DFT results

Crystal	Space group	System	Method	Minimum H-Nb distance [Å]	Distance from H to the nearest ideal Nb lattice site (vacant) [Å]
Nb4N3	I4/mmm	bound H–vacancy pair, with the vacancy on the Nb site,, lowest in energy of the symmetry-distinct Nb sites, H–Nb coordination number 5	r2SCAN meta-GGA	2.05	2.07